Computed values

crystal, space group, case, functional, remark, result
BaPd6Sb4, P-6m2, "Cd on the Sb site (Cd_{Sb}) (9-fold site), 1-in-12 replacement", DFT (r2SCAN), -, electronic density of states near the Fermi level (within about 0.4 eV) 0.461 states/eV per atom
InGeTe3, R-3, "sheet, 1 layer", rVV10, -, IP 5.37 eV
HfTaSeTe3, Pm, -, rev-vdW-DF2, -, electronic density of states near the Fermi level (within about 0.4 eV) 0.461 states/eV per atom
(100)-oriented Y6BS5 surface, C2/m, slab thickness = 9.4 Å, HISS, -, electronic density of states near the Fermi level (within about 0.2 eV) 0.274 states/eV per atom
(100)-oriented CaIrSn surface, P4/nmm, slab thickness = 6.6 Å, TASK, -, WF 2.97 eV
(010)-oriented TiIrGe surface, Pnma, slab thickness = 7.9 Å, MS-B86bl, doubtful: it includes the strain energy of another functional's geometry, surface energy γ 2.04 J/m²
Co3Ni, Pmmn, -, DFT-PBEsol, -, calculated bandgap 0.00 eV
BiIn3S6, P21/m, -, DFT (r2SCAN), -, average electron effective mass 0.49 m0
Sc3Zr, P63/mmc, "(0001) surface, 5.1 Å film", DFT (r2SCAN), -, calculated bandgap 0.00 eV
InAl5P2As4, P1, -, DFT (r2SCAN), -, lattice parameter a 4.010 Å; unit-cell parameter b 6.587 Å; c-axis lattice parameter 10.60 Å
(001)-oriented VPd2NiGe2 surface, P-4m2, slab thickness = 6.6 Å, DFT (r2SCAN), doubtful: it includes the strain energy of another functional's geometry, surface energy γ 0.85 J/m²
Ni2B, Fm-3m, -, vdW-DF2, -, electronic density of states near the Fermi level (within about 0.2 eV) 0.382 states/eV per atom; Fermi-surface average of v_F 5.392 10⁵ m/s
monazite-type CaSO4, P21/c, -, RS-DDH, -, calculated largest spacing between adjacent energy levels near the Fermi level 10.04 eV; calculated energy gap between occupied and unoccupied states 10.04 eV
Hf2SnS4Se2, Cm, -, r²SCAN+D3(BJ), -, atomic volume 23.8 Å³/atom
Sc5TeSe5, P-1, "Cl substituting for Se (site 3 of 3), 1 in 15", DFT (r2SCAN), -, lattice parameter a 5.547 Å; unit-cell parameter b 6.747 Å; c-axis lattice parameter 7.816 Å; average of the 5 shortest interatomic distances from the doping site 2.947 Å; atomic volume change ΔΩ/Ω_0 0.307 %
NiBiO4, I41md, -, vdW-DF-C09, doubtful: it includes the strain energy of another functional's geometry, E_form -0.80 eV atom⁻¹